Calculated properties

r²SCAN+rVV10 run on CsIBr6 in C2/m finished: electron effective mass at 23° from the normal to the ab plane = 0.21 m_e, conduction-band effective mass along b = 0.30 m_e, electron effective mass at 7° from [10−1] = 47 m_e